{"formula": "hexagonal Ge3 Ta3 V2", "sg": "P63/mcm", "xc": "r²SCAN", "calculated band gap with spin-orbit coupling [eV]": 0.00}
{"formula": "orthorhombic Ce1 N3 Np1", "sg": "Pnma", "xc": "r²SCAN", "calculated band gap with spin-orbit coupling [eV]": 0.00}